DFT results

Formula	System	Method	Remark	Result
hydroxylated wurtzite ZnO(0001), with 5.6 bridging OH per nm²	reaction O-H* + O-ZnEt* → (O)2Zn* + C2H6 (later ligand exchange; following O-H* + ZnEt2 → O-ZnEt* + C2H6; the grafted Zn is bonded to one O and one OH of the surface), 1.08 nm² cell	transition-state theory on rev-vdW-DF2//r2SCAN+rVV10	r2SCAN+rVV10 missed its lab check on barriers; may be largely strain; the polar slab has an unscreened field	log k (base 10, s⁻¹), 100 °C -5.3; log k (base 10, s⁻¹), 200 °C -1.7; log k (base 10, s⁻¹), 300 °C 0.7; log k (base 10, s⁻¹), 400 °C 2.4
Si(111) with one H on each top Si atom	etch step (*Si)SiF3 + HF(g) + NH3(g) → *SiH + NH3(g) + SiF4(g) (HF breaking the last Si-Si back bond, with NH3 as the proton's relay; once the site has reacted with 2 HF), 1.15 nm² cell	transition-state theory on HSE06-D3(BJ)//r2SCAN+rVV10 with a CCSD(T) cluster correction	r2SCAN+rVV10 missed its lab check on barriers	log10 of the first-order rate constant in s⁻¹ for reaction of the adsorbed reactant at 25 °C 1.5; log10 of the first-order rate constant in s⁻¹ for reaction of the adsorbed reactant at 250 °C 5.2; log10 of the first-order rate constant in s⁻¹ for reaction of the adsorbed reactant at 600 °C 7.1
hydroxylated β-Ga2O3(010) surface (5.8 terminal OH nm⁻², 5.8 bridging OH nm⁻²)	reaction O-H* + GaMe3 → O-GaMe2* + CH4 (first ligand exchange), 1.37 nm² cell	transition-state theory on r2SCAN+rVV10	this method missed its lab check on barriers	log₁₀ of the first-order rate constant for reaction from the adsorbed state, in s⁻¹, at 400 °C 8.1
hydroxylated m-HfO2(-111) (2.3 terminal OH nm⁻², 2.3 bridging OH nm⁻²)	reaction O-H* + Si(OEt)4 → O-Si(OEt)3* + EtOH (first ligand exchange), 1.31 nm² cell	transition-state theory on ωB97M-V//r2SCAN+rVV10	r2SCAN+rVV10 missed its lab check on barriers; the products lie above the transition state	log₁₀ of the first-order rate constant for reaction from the adsorbed state, in s⁻¹, at 100 °C 4.8; log₁₀ of the first-order rate constant for reaction from the adsorbed state, in s⁻¹, at 200 °C 6.5; log₁₀ of the first-order rate constant for reaction from the adsorbed state, in s⁻¹, at 300 °C 7.6; log₁₀ of the first-order rate constant for reaction from the adsorbed state, in s⁻¹, at 400 °C 8.3
bare β-Si3N4(0001)	etch step CH2F2(g) → CH2F (on 1 N) + F (on 1 Si) (CH2F2 breaking its C-F bond), 1.50 nm² cell	transition-state theory on RPBE//r2SCAN+rVV10	not checked against measurements; the surface is metastable, as it has a lower form	base-10 logarithm of the first-order rate constant in s⁻¹ for reaction of the adsorbed reactant at 25 °C 9.3; base-10 logarithm of the first-order rate constant in s⁻¹ for reaction of the adsorbed reactant at 250 °C 10.8; base-10 logarithm of the first-order rate constant in s⁻¹ for reaction of the adsorbed reactant at 600 °C 11.6
Ge(100)-(2×1) surface with every surface dimer terminated by one Cl per atom	etch step (*Ge)2GeCl2 → the surface without it + GeCl2(g) (GeCl2 leaving; once the site has reacted with 1 HCl), 1.28 nm² cell	transition-state theory on RPBE//r2SCAN+rVV10	r2SCAN+rVV10 missed its lab check on barriers; a lower path may exist; includes the strain of a crowded layer; the products lie above the transition state	base-10 logarithm of the rate constant over the barrier, in s⁻¹, at 25 °C 6.2; base-10 logarithm of the rate constant over the barrier, in s⁻¹, at 250 °C 9.8; base-10 logarithm of the rate constant over the barrier, in s⁻¹, at 600 °C 11.7
α-cristobalite SiO2(101) with 4.9 single silanols per nm²	reaction O-GaMe2* + O3 → O-GaMe(CH2-OOOH)* (oxidant's insertion; following O-H* + GaMe3 → O-GaMe2* + CH4; the grafted Ga is bonded to one O and one OH of the surface), 1.63 nm² cell	transition-state theory on ωB97M-V//r2SCAN+rVV10	not checked against measurements; an electron probably moves on adsorption; one determinant describes ozone poorly; the surface has already gained unpaired spins	log₁₀ of the first-order rate constant for reaction from the adsorbed state, in s⁻¹, at 100 °C 2.1; log₁₀ of the first-order rate constant for reaction from the adsorbed state, in s⁻¹, at 200 °C 4.1; log₁₀ of the first-order rate constant for reaction from the adsorbed state, in s⁻¹, at 300 °C 5.5; log₁₀ of the first-order rate constant for reaction from the adsorbed state, in s⁻¹, at 400 °C 6.5
otherwise H-passivated 4H-SiC(000-1) surface with bilayer-high steps	reaction SiH3* + H* → SiH2* + H2(g) (elimination from an adsorbed fragment; the group's H leaves with the other site's H) at two neighbouring atoms of a step's edge (Si-SiH3 and Si-H), 2.62 nm² cell	transition-state theory on r2SCAN+rVV10	not checked against measurements	log k (base 10, s⁻¹), 1100 °C 2.7; log k (base 10, s⁻¹), 1350 °C 4.5; log k (base 10, s⁻¹), 1600 °C 5.9
otherwise H-passivated GaN(0001) slab in which one Sc replaces the nearest like top-layer atom not bonded to the reactive site	reaction CH3* + H* → CH4(g) (recombinative desorption) at two neighbouring top atoms (Ga-CH3 and Ga-H), H on three top atoms in four, 1.05 nm² cell	transition-state theory on RPBE//r2SCAN+rVV10	r2SCAN+rVV10 missed its lab check on barriers; the surface rearranged as it relaxed	log k (base 10, s⁻¹), 700 °C -4.1; log k (base 10, s⁻¹), 900 °C -1.2; log k (base 10, s⁻¹), 1100 °C 0.9
clean Si(001)-2×1	reaction SiH4(g) → SiH3* + H* (dissociative adsorption; SiH3 goes to the Ge atom and H to the Si atom) at the two atoms of one dimer (bare Si and bare Ge), 2.36 nm² cell	transition-state theory on rev-vdW-DF2//r2SCAN+rVV10	r2SCAN+rVV10 missed its lab check on barriers	log₁₀ of the first-order rate constant for reaction from the adsorbed state, in s⁻¹, at 800 °C 10.4; log₁₀ of the first-order rate constant for reaction from the adsorbed state, in s⁻¹, at 1000 °C 10.8
Si(001)-(2×1):H surface, apart from the reacting sites	reaction Ge2H6(g) → GeH3* + GeH3* (dissociative adsorption; GeH3 goes to the Si atom and GeH3 to the P atom) at the two atoms of one dimer (bare Si and bare P), 2.36 nm² cell	transition-state theory on HSE06-D3(BJ)//r2SCAN+rVV10	r2SCAN+rVV10 missed its lab check on barriers	log₁₀ of the first-order rate constant for reaction from the adsorbed state, in s⁻¹, at 800 °C 9.5; log₁₀ of the first-order rate constant for reaction from the adsorbed state, in s⁻¹, at 1000 °C 10.0
a-Al2O3 with 7.2 F atoms/nm²	etch step *AlF + HF(g) → *AlF-F + H (on 1 O) (HF splitting its H-F bond), at a site with one Al that starts bonded to F at 1.78, O at 1.80, O at 1.88, O at 1.88 and O at 1.88 Å, 1.11 nm² cell	transition-state theory on RPBE//r2SCAN+rVV10	not checked against measurements; a lower path may exist; a surface atom is also pulled from its site; one patch of a glass that a learned potential made; one site of one small amorphous model; the surface is metastable, as it has a lower form	base-10 logarithm of the first-order rate constant in s⁻¹ for reaction of the adsorbed reactant at 25 °C 5.4; base-10 logarithm of the first-order rate constant in s⁻¹ for reaction of the adsorbed reactant at 250 °C 8.7; base-10 logarithm of the first-order rate constant in s⁻¹ for reaction of the adsorbed reactant at 600 °C 10.5
clean Si(001)-2×1	reaction Sb (second layer) + Si (top layer) → Sb (top layer) + Si (second layer) (direct exchange between the top two layers; the two bonded atoms swap places directly, with no adatom or vacancy to help), 2.36 nm² cell	transition-state theory on r2SCAN+rVV10	not checked against measurements; a bare dimer is flat rather than buckled in some state; its electronic state is in doubt	log k (base 10, s⁻¹), 400 °C 7.2; log k (base 10, s⁻¹), 600 °C 8.6; log k (base 10, s⁻¹), 800 °C 9.5; log k (base 10, s⁻¹), 1000 °C 10.1
amorphous HfF4	ligand transfer F* + AlCl(CH3)2 → Cl* + AlF(CH3)2, which hands Cl to a top Hf atom (originally bonded to 6 F), 1.39 nm² cell	transition-state theory on ωB97M-V//r2SCAN+rVV10	r2SCAN+rVV10 missed its lab check on barriers; a barrierless path may exist; a ligand has nearly transferred in the adsorbed state; a lower path may exist; much of the barrier may be the way back from a partly reacted state; one site of one small amorphous model; the products lie above the transition state	log10 of the first-order rate constant in s⁻¹ for reaction of the adsorbed reactant at 150 °C 2.1; log10 of the first-order rate constant in s⁻¹ for reaction of the adsorbed reactant at 250 °C 4.3; log10 of the first-order rate constant in s⁻¹ for reaction of the adsorbed reactant at 350 °C 5.8
clean Mo(110)	reaction NH2* → NH* + H* (ligand's decomposition on a metal; following NH3 → NH2* + H), 1.12 nm² cell	transition-state theory on r2SCAN+rVV10	-	log k (base 10, s⁻¹), 100 °C 8.3; log k (base 10, s⁻¹), 200 °C 9.3; log k (base 10, s⁻¹), 300 °C 9.9; log k (base 10, s⁻¹), 400 °C 10.4
Ir(111) at a terrace loading of 3.9 O/nm²	etch step *IrO + *O → IrO2(g) (the Ir is an adatom, and takes O from the terrace), 1.02 nm² cell	transition-state theory on r2SCAN+rVV10	not checked against measurements; a higher saddle may lie on the way; the products lie above the transition state	base-10 logarithm of the rate constant over the barrier, in s⁻¹, at 25 °C -1.1; base-10 logarithm of the rate constant over the barrier, in s⁻¹, at 250 °C 5.0; base-10 logarithm of the rate constant over the barrier, in s⁻¹, at 600 °C 8.2
clean AlN (11-20)	reaction Zn (adatom) + Al (top layer) → Zn (top layer) + Al (adatom) (an adatom's exchange into the top layer), 1.07 nm² cell	transition-state theory on r2SCAN+rVV10	not checked against measurements	log k (base 10, s⁻¹), 1100 °C 2.7; log k (base 10, s⁻¹), 1350 °C 4.3; log k (base 10, s⁻¹), 1600 °C 5.4
otherwise bare AlAs(110)	reaction C2H5* → H* + C2H4(g) (β-hydride elimination; the group's β H atom goes to a surface As atom that is bonded to its site) at two bonded surface atoms (Al-C2H5 and bare As), 1.36 nm² cell	transition-state theory on r2SCAN+rVV10	not checked against measurements; the products lie above the transition state	log k (base 10, s⁻¹), 400 °C 3.5; log k (base 10, s⁻¹), 550 °C 5.2; log k (base 10, s⁻¹), 700 °C 6.4
Rh(111) at a terrace loading of 1.0 F/nm²	etch step *Rh + *F → RhF(g) (the Rh is an adatom, and takes F from the terrace), 0.99 nm² cell	transition-state theory on r2SCAN+rVV10	not checked against measurements; r2SCAN+rVV10's magnetism here may be an artefact; the products lie above the transition state; the saddle may be that of another motion	base-10 logarithm of the rate constant over the barrier, in s⁻¹, at 25 °C 10.1; base-10 logarithm of the rate constant over the barrier, in s⁻¹, at 250 °C 11.3; base-10 logarithm of the rate constant over the barrier, in s⁻¹, at 600 °C 11.9
otherwise H-terminated GaN(0001) under +3.0% in-plane strain	reaction CH3* + H* → CH4(g) (recombinative desorption) at two neighbouring top atoms (Ga-CH3 and Ga-H), H on three top atoms in four, 1.11 nm² cell	transition-state theory on r2SCAN+rVV10	this method missed its lab check on barriers	log k (base 10, s⁻¹), 700 °C 0.1; log k (base 10, s⁻¹), 900 °C 2.3; log k (base 10, s⁻¹), 1100 °C 3.8